DFT results

Compound; Symmetry; Case; Method; Remark; Result
CO2; Pbcn; -; optB88-vdW; -; energy relative to the Cmce phase 5.70 meV/atom
Mn2As2O7; C2/m; no spin; optPBE-vdW; doubtful: it includes the strain energy of another functional's geometry; E − E_FM (FM-initialized reference) 634.8 meV per Mn atom
Hf2CN4; #164; biaxially strained by +3% in the (0001) plane; SCAN+rVV10; -; volume per atom 12.5 Å³/atom
Zr2NiAs2; P63/mmc; -; LDA; -; N(E) within ~0.2 eV of E_F 0.184 states/eV per atom